AsPtSb(001) surface in P2$_1$/c, t$_{film}$ = 6.3 Å by HISS (remark: doubtful: it includes the strain energy of another functional's geometry) → surface energy per unit area 0.95 J m⁻²
ClFeMoO$_4$ in P4/nmm by HSE (remark: not the ground state; doubtful: the k-points may have missed a band edge, or a crossing of bands) → calculated VBM–CBM gap 2.98 eV
Ca$_4$MgS$_2$Te$_3$ in Imm2 by mBEEF → calculated VBM–CBM gap 2.43 eV
Ge$_3$RuSr in P6$_3$/mmc by r²SCAN (remark: doubtful) → mean density of states in a window of roughly ±0.2 eV centred on E$_F$ 0.322 states/eV per atom